rev-vdW-DF2 run on Ti(N(CH3)2)2Cl2 adsorbed on Al-terminated γ-TiAl(110) precovered with 5.8 C2H5 per nm², 1.37 nm² surface supercell (remark: the surface itself rearranges; may include a further rebuilding of the surface) finished: q_ads (Bader) = 0.01 e, ΔΦ_ads = 0.34 eV, highest harmonic vibrational frequency of the adsorbate = 3025 cm^-1